Task: estimate the r2SCAN+rVV10 result for Au2UI8 (P-1).
Answer: nearest neighbours (Au–I) 2.65 Å and nearest neighbours (U–I) 2.89 Å

Q: What does r2SCAN+rVV10 give for PbGeS3 (P2_1/c)?
A: The nearest neighbours (Ge–S) is 2.19 Å and the nearest neighbours (Pb–S) is 2.77 Å.

Task: estimate the r2SCAN result for Ni12Cu2Si7 (P-6).
Answer: nearest neighbours (Ni–Si) 2.23 Å and nearest neighbours (Ni–Cu) 2.64 Å

Q: What does r2SCAN+rVV10 give for Rb2NaTaS4 (P-1)?
A: The nearest neighbours (Ta–S) is 2.25 Å, the nearest neighbours (Na–S) is 2.73 Å and the nearest neighbours (Rb–S) is 3.25 Å.

Task: estimate the r2SCAN+rVV10 result for Cs2Sn2O3 (Pnma).
Answer: nearest neighbours (Sn–O) 2.05 Å and nearest neighbours (Cs–O) 3.02 Å

Task: estimate the r2SCAN+rVV10 result for La4Sb2N2S (C2/m).
Answer: nearest neighbours (La–N) 2.27 Å, nearest neighbours (La–S) 2.92 Å and nearest neighbours (Sb–Sb) 2.92 Å

Q: What does r2SCAN give for MgZnPbAs2 (P3m1)?
A: The nearest neighbours (Zn–As) is 2.59 Å, the nearest neighbours (Mg–As) is 2.62 Å and the nearest neighbours (Pb–As) is 3.11 Å.

Q: What does r2SCAN give for Cs2LaF6 (P-62m)?
A: The nearest neighbours (La–F) is 2.41 Å and the nearest neighbours (Cs–F) is 2.95 Å.

Task: estimate the r2SCAN result for MnNi14Zn (Amm2).
Answer: nearest neighbours (Ni–Ni) 2.46 Å, nearest neighbours (Ni–Zn) 2.46 Å and nearest neighbours (Mn–Ni) 2.47 Å

Q: What does r2SCAN+rVV10 give for ZnAl2Cl8 (C2/m)?
A: The nearest neighbours (Al–Cl) is 2.09 Å and the nearest neighbours (Zn–Cl) is 2.44 Å.

Q: What does r2SCAN give for Ni2IrPt5 (Pbam)?
A: The nearest neighbours (Ni–Pt) is 2.67 Å, the nearest neighbours (Ir–Pt) is 2.68 Å and the nearest neighbours (Pt–Pt) is 2.71 Å.

Q: What does r2SCAN give for La2RuAu (P4/mmm)?
A: The nearest neighbours (La–Ru) is 3.08 Å and the nearest neighbours (La–Au) is 3.28 Å.

Q: What does r2SCAN give for BaPH (R3m)?
A: The nearest neighbours (P–H) is 1.44 Å and the nearest neighbours (Ba–H) is 2.86 Å.

Q: What does r2SCAN give for K4Zn3PdF12 (Im-3m)?
A: The nearest neighbours (Zn–F) is 1.97 Å, the nearest neighbours (Pd–F) is 2.14 Å and the nearest neighbours (K–F) is 2.90 Å.

Task: estimate the r2SCAN result for CrPd14Te (P4/mmm).
Answer: nearest neighbours (Cr–Pd) 2.75 Å, nearest neighbours (Pd–Pd) 2.76 Å and nearest neighbours (Pd–Te) 2.78 Å

Task: estimate the r2SCAN result for ScMoMn (Imma).
Answer: nearest neighbours (Mo–Mo) 2.54 Å, nearest neighbours (Mo–Mn) 2.63 Å and nearest neighbours (Sc–Mn) 3.02 Å

Q: What does r2SCAN give for YRhIn4 (Cmcm)?
A: The nearest neighbours (Rh–In) is 2.65 Å, the nearest neighbours (In–In) is 2.98 Å and the nearest neighbours (Y–In) is 3.22 Å.

Q: What does r2SCAN give for CeCo5P3 (Pnma)?
A: The nearest neighbours (Co–P) is 2.12 Å and the nearest neighbours (Ce–P) is 2.84 Å.

Task: estimate the r2SCAN+U+rVV10 result for nickel(III) chloride (NiCl3) (P312).
Answer: nearest neighbours (Ni–Cl) 2.23 Å

Task: estimate the r2SCAN result for Rb2TlF3 (C2/m).
Answer: nearest neighbours (Rb–F) 2.79 Å and nearest neighbours (Tl–F) 2.80 Å

Task: estimate the r2SCAN result for NbVAl6 (P4/mmm).
Answer: nearest neighbours (Al–Al) 2.68 Å, nearest neighbours (Nb–Al) 2.68 Å and nearest neighbours (V–Al) 2.68 Å

Q: What does r2SCAN give for Sr3Mn4Ge4 (I-43m)?
A: The nearest neighbours (Mn–Ge) is 2.52 Å and the nearest neighbours (Sr–Ge) is 3.25 Å.

Q: What does r2SCAN give for dhcp copper?
A: The nearest neighbours (Cu–Cu) is 2.53 Å.

Task: estimate the r2SCAN+U result for Sr2NiOsO6 (R-3).
Answer: nearest neighbours (Os–O) 1.92 Å, nearest neighbours (Ni–O) 2.04 Å and nearest neighbours (Sr–O) 2.58 Å

Q: What does r2SCAN+U give for RbLaPuBr6 (P-31c)?
A: The nearest neighbours (La–Br) is 2.96 Å, the nearest neighbours (Pu–Br) is 3.02 Å and the nearest neighbours (Rb–Br) is 3.46 Å.

Q: What does r2SCAN give for Ti2Mn2Ir2GaGe (P-4m2)?
A: The nearest neighbours (Ir–Ge) is 2.66 Å, the nearest neighbours (Ti–Ir) is 2.66 Å, the nearest neighbours (Ti–Mn) is 2.66 Å and the nearest neighbours (Mn–Ga) is 2.67 Å.

Q: What does r2SCAN give for LiPd4P2 (Cmmm)?
A: The nearest neighbours (P–P) is 2.16 Å, the nearest neighbours (Pd–P) is 2.30 Å and the nearest neighbours (Li–Pd) is 2.95 Å.

Q: What does r2SCAN+rVV10 give for silver(II) fluorosulfate (AgS2O6F2) (P-1)?
A: The nearest neighbours (S–O) is 1.43 Å, the nearest neighbours (S–F) is 1.56 Å and the nearest neighbours (Ag–O) is 2.16 Å.

Task: estimate the r2SCAN result for WAlGe (P3212).
Answer: nearest neighbours (Al–Ge) 2.61 Å and nearest neighbours (W–Ge) 2.63 Å

Q: What does r2SCAN give for Mg2RuZn3 (R-3m)?
A: The nearest neighbours (Zn–Zn) is 2.53 Å, the nearest neighbours (Ru–Zn) is 2.58 Å and the nearest neighbours (Mg–Zn) is 2.93 Å.

Task: estimate the r2SCAN result for Ni2GeSe3 (Imm2).
Answer: nearest neighbours (Ni–Se) 2.30 Å and nearest neighbours (Ge–Se) 2.47 Å

Q: What does r2SCAN give for Sc2Rh5Ga (Pbam)?
A: The nearest neighbours (Rh–Ga) is 2.56 Å and the nearest neighbours (Sc–Rh) is 2.71 Å.